Calculated properties

crystal  space group  system  functional  remark  result
D03-ordered triiron aluminide  -  Ti_Al, 1/8 substitution  r²SCAN  doubtful  electronic DOS in a window of about ±0.4 eV centered on the Fermi energy 0.706 states/eV per atom; spin polarization ratio near the Fermi energy -49.46 %; M_tot per cell 58.44 Bohr magnetons; highest spin magnetic moment among all atomic sites 2.686 Bohr magnetons
BaPt2Sb2  No. 12  -  HSE  -  electronic DOS in a window of about ±0.4 eV centered on the Fermi energy 0.427 states/eV per atom
Ru4Rh5  No. 139  O_i⁰, 27-atom supercell  MS2  -  electronic DOS in a window of about ±0.4 eV centered on the Fermi energy 0.895 states/eV per atom
TaNb5Mo6  No. 12  Hf_Nb (site 3 of 3), 1/10 substitution  r²SCAN  -  electronic DOS in a window of about ±0.4 eV centered on the Fermi energy 0.771 states/eV per atom
Au8Ag3Ga2  No. 65  Ag_Au⁰ (9-fold site), 26-atom supercell  r²SCAN  -  electronic DOS in a window of about ±0.4 eV centered on the Fermi energy 0.295 states/eV per atom
Sc4CSb2  I4/mmm  neutral Sc vacancy (14-fold site), 35-atom cell  r²SCAN  -  electronic DOS in a window of about ±0.4 eV centered on the Fermi energy 0.654 states/eV per atom
Ni5AlSeS  No. 63  -  LDA  -  electronic DOS in a window of about ±0.4 eV centered on the Fermi energy 0.547 states/eV per atom
Ni2In3  No. 164  Cu_Ni, 1/12 substitution  GGA-PBEsol  -  electronic DOS in a window of about ±0.4 eV centered on the Fermi energy 0.332 states/eV per atom
Zr8C5N3  No. 166  P_C (site 1 of 3), 10% P substitution  r2SCAN+SOC  -  electronic DOS in a window of about ±0.4 eV centered on the Fermi energy 0.238 states/eV per atom
Li4Ti4Pt4AlGa3  I4mm  -  HSE  -  electronic DOS in a window of about ±0.4 eV centered on the Fermi energy 0.313 states/eV per atom
Sr2Au6AgZn  No. 12  v_Au⁰ (site 1 of 2), 30-atom supercell  HSE  -  electronic DOS in a window of about ±0.4 eV centered on the Fermi energy 0.312 states/eV per atom
dinickel germanide  No. 194  Ta_Ge, 16.7% Ta substitution  HSE  -  electronic DOS in a window of about ±0.4 eV centered on the Fermi energy 0.299 states/eV per atom
RhPt8Pd2  C2/m  -  HSE  -  electronic DOS in a window of about ±0.4 eV centered on the Fermi energy 1.185 states/eV per atom
TiPd9Al2  No. 123  Ag_Pd (site 3 of 4), 1/36 substitution  r²SCAN  -  electronic DOS in a window of about ±0.4 eV centered on the Fermi energy 0.542 states/eV per atom
GeSiC  No. 109  -  HSE  -  electronic DOS in a window of about ±0.4 eV centered on the Fermi energy 0.073 states/eV per atom
TaMo4Se10  No. 1  -  rVV10  -  electronic DOS in a window of about ±0.4 eV centered on the Fermi energy 0.384 states/eV per atom
C11b Cr2Al  I4/mmm  -  r2SCAN-L  -  electronic DOS in a window of about ±0.4 eV centered on the Fermi energy 0.770 states/eV per atom
PtAg5  P-6m2  -  r²SCAN  doubtful  electronic DOS in a window of about ±0.4 eV centered on the Fermi energy 0.330 states/eV per atom
AgSbTe  C2/m  -  r²SCAN  -  electronic DOS in a window of about ±0.4 eV centered on the Fermi energy 0.217 states/eV per atom
Zr3Co4Ge4  No. 71  -  GGA-PBEsol  -  electronic DOS in a window of about ±0.4 eV centered on the Fermi energy 0.740 states/eV per atom; G_VRH 94.82 GPa; Hill-averaged Young's modulus 242.1 GPa; maximum zone-centre phonon frequency ω_max of the modelled cell 305.6 1/cm; Poisson's ratio (Hill) 0.277; polycrystalline longitudinal sound velocity 6.078 km s⁻¹
L12 Fe3Ge  -  Pd_Ge, 1/8 substitution  r²SCAN  -  electronic DOS in a window of about ±0.4 eV centered on the Fermi energy 0.540 states/eV per atom; spin polarization ratio near the Fermi energy -18.94 %; highest spin magnetic moment among all atomic sites 2.718 Bohr magnetons
ordered TaW0.5Mo0.5S4  No. 44  As_S (site 4 of 4), 1/16 substitution  LDA  -  electronic DOS in a window of about ±0.4 eV centered on the Fermi energy 0.499 states/eV per atom
Cr2TaNbC4  R-3m  Hf substituting for Nb, 1 in 4  r²SCAN  -  electronic DOS in a window of about ±0.4 eV centered on the Fermi energy 0.374 states/eV per atom; spin polarization ratio near the Fermi energy 23.53 %; highest spin magnetic moment among all atomic sites 2.191 Bohr magnetons
CaLaPd5P2  P4/mmm  -  r2SCAN+SOC  -  electronic DOS in a window of about ±0.4 eV centered on the Fermi energy 0.235 states/eV per atom
HfMn4As2  No. 136  -  r²SCAN  -  electronic DOS in a window of about ±0.4 eV centered on the Fermi energy 0.706 states/eV per atom; spin polarization ratio near the Fermi energy -5.78 %; highest spin magnetic moment among all atomic sites 1.674 Bohr magnetons
HfNiCuIn  No. 164  Nb_Hf, 1/8 substitution  GGA-PBEsol  -  electronic DOS in a window of about ±0.4 eV centered on the Fermi energy 0.529 states/eV per atom
Cr2Pd2AgAu3  No. 69  -  GGA-PBEsol  -  electronic DOS in a window of about ±0.4 eV centered on the Fermi energy 0.652 states/eV per atom; spin polarization ratio near the Fermi energy 78.83 %; G_VRH 54.82 GPa; Hill-averaged Young's modulus 147.9 GPa; maximum zone-centre phonon frequency ω_max of the modelled cell 218.7 1/cm; highest spin magnetic moment among all atomic sites 3.608 Bohr magnetons
Ca2Pt3PdSi4  No. 21  -  GGA-PBEsol  -  electronic DOS in a window of about ±0.4 eV centered on the Fermi energy 0.449 states/eV per atom
Fe13Ir3  No. 123  -  HSE  -  electronic DOS in a window of about ±0.4 eV centered on the Fermi energy 0.390 states/eV per atom; spin polarization ratio near the Fermi energy -45.12 %; highest spin magnetic moment among all atomic sites 3.272 Bohr magnetons
Zr3Pd4P4  Immm  neutral P vacancy (8-fold site), 33-atom cell  r²SCAN  -  electronic DOS in a window of about ±0.4 eV centered on the Fermi energy 0.391 states/eV per atom
ScCu2Si  No. 63  -  HSE  -  electronic DOS in a window of about ±0.4 eV centered on the Fermi energy 0.343 states/eV per atom
ordered Ta0.25Nb0.75Zn3  No. 187  -  r2SCAN+D3(BJ)-ATM+SOC  -  electronic DOS in a window of about ±0.4 eV centered on the Fermi energy 0.530 states/eV per atom